Simulation summary

DFT (r2SCAN) gives CIn2NTi4 (P-3m1, #164) a magnetization M of 0.00 Bohr magnetons per atom.

r2SCAN+rVV10 gives Cu3AuGa4Te8 (P1) a crystal density of 6.36 g/cm3, an energy relative to the most stable decomposition products of 11 meV/atom and a cohesive energy per atom of 3.32 eV/atom.

hybrid DFT (HSE06) predicts that P4Se4 (P21/c) has a computed lowest direct bandgap of 2.26 eV and a computed E_gap with SO coupling of 1.99 eV.

DFT (r2SCAN) gives AlNiTb (P-62m, #189) a shear modulus of 39 GPa and a Young's modulus (Y) of 102 GPa.